According to optB88-vdW//rev-vdW-DF2, the reaction cyclo[C(CH2CH2)CH(O)CHCHCHCH]* + O* → cyclo[C(CHCH2)CH(O)CHCHCHCH]* + OH* on Ru(10-15) (remark: not checked against measurements) has a ΔE of reaction with adsorbates at infinite separation of -0.20 eV.